formula & symmetry & functional & ρλ product along the least favorable axis [×10⁻¹⁶ Ω m²] \\
\hline
CaZn2GaAl & Imm2 & r²SCAN & 12.5 \\